DFT results

Q: What does DFT-r2SCAN give for an O atom (bonded to 1 In, 1 Ga and 2 Zn; to 1 In, 1 Ga and 1 Zn without the defect; 2.94 Å from the defect) at interstitial H (charge -1; as H on metal; nearest metals Ga at 1.6 Å, Ga at 2.2 Å, In at 2.2 Å, Ga at 2.8 Å and Zn at 3.0 Å) in amorphous InGaZnO₄ generated with a cooling rate of 270 K/ps (remark: not checked against measurements; a learned potential made the glass; usually not the lowest form at this charge; without the cell's charged background, about 0.2 eV higher per unit of positive charge; with the core hole its sign may differ)?
A: The initial-state O 1s core-level shift (CLS) from the mean O binding energy in the defect-free film is 0.09 eV and the initial-state O 1s core-level shift (CLS) from the same atom's binding energy in the pristine structure is 0.17 eV.